- an isolated pair of neutral He and Co atoms, lowest electronic state found, classical scattering by the repulsive part of the potential, He striking Co at rest, by laboratory energy: scalar-relativistic r2SCAN (remark: not checked against measurements) nuclear stopping cross section (at 107 eV) 14.3 eV Å², nuclear stopping cross section (at 320 eV) 21.0 eV Å², nuclear stopping cross section (at 1068 eV) 28.2 eV Å², nuclear stopping cross section (at 3204 eV) 29.6 eV Å²
- Y + Tc system (two neutral atoms in free space), lowest electronic state found, classical scattering by the repulsive part of the potential, Y striking Tc at rest, by laboratory energy: scalar-relativistic r2SCAN (remark: not checked against measurements) nuclear stopping cross section (at 191 eV) 426 eV Å², nuclear stopping cross section (at 572 eV) 855 eV Å², nuclear stopping cross section (at 1908 eV) 1620 eV Å², nuclear stopping cross section (at 5724 eV) 2540 eV Å²
- Be + Br system (two neutral atoms in free space), lowest electronic state found, classical scattering by the repulsive part of the potential, Be striking Br at rest, by laboratory energy: scalar-relativistic r2SCAN (remark: not checked against measurements) nuclear stopping cross section (at 111 eV) 44.3 eV Å², nuclear stopping cross section (at 334 eV) 67.4 eV Å², nuclear stopping cross section (at 1113 eV) 96.3 eV Å², nuclear stopping cross section (at 3338 eV) 110 eV Å²
- Fe + La system (two neutral atoms in free space), lowest electronic state found, classical scattering by the repulsive part of the potential, Fe striking La at rest, by laboratory energy: scalar-relativistic r2SCAN (remark: not checked against measurements) nuclear stopping cross section (at 140 eV) 226 eV Å², nuclear stopping cross section (at 421 eV) 453 eV Å², nuclear stopping cross section (at 1402 eV) 865 eV Å², nuclear stopping cross section (at 4206 eV) 1380 eV Å²
- Na + Si system (two neutral atoms in free space), lowest electronic state found, classical scattering by the repulsive part of the potential, Na striking Si at rest, by laboratory energy: scalar-relativistic r2SCAN (remark: not checked against measurements) nuclear stopping cross section (at 182 eV) 212 eV Å², nuclear stopping cross section (at 546 eV) 359 eV Å², nuclear stopping cross section (at 1819 eV) 505 eV Å², nuclear stopping cross section (at 5456 eV) 600 eV Å²
- Si + Ba system (two neutral atoms in free space), lowest electronic state found, classical scattering by the repulsive part of the potential, Ba striking Si at rest, by laboratory energy: scalar-relativistic r2SCAN (remark: not checked against measurements) nuclear stopping cross section (at 589 eV) 773 eV Å², nuclear stopping cross section (at 1767 eV) 1320 eV Å², nuclear stopping cross section (at 5890 eV) 2140 eV Å², nuclear stopping cross section (at 17669 eV) 3030 eV Å²
- Mg + Rb system (two neutral atoms in free space), lowest electronic state found, classical scattering by the repulsive part of the potential, Rb striking Mg at rest, by laboratory energy: scalar-relativistic r2SCAN (remark: not checked against measurements) nuclear stopping cross section (at 452 eV) 582 eV Å², nuclear stopping cross section (at 1355 eV) 934 eV Å², nuclear stopping cross section (at 4516 eV) 1510 eV Å², nuclear stopping cross section (at 13549 eV) 2060 eV Å²
- H + P system (two neutral atoms in free space), lowest electronic state found, classical scattering by the repulsive part of the potential, H striking P at rest, by laboratory energy: scalar-relativistic r2SCAN (remark: not checked against measurements) nuclear stopping cross section (at 103 eV) 4.59 eV Å², nuclear stopping cross section (at 310 eV) 5.07 eV Å², nuclear stopping cross section (at 1033 eV) 4.64 eV Å², nuclear stopping cross section (at 3098 eV) 3.52 eV Å²